DFT results

WSc7Si16 [#9], well-separated dopants | r²SCAN | shortest W–W distance 7.523 Å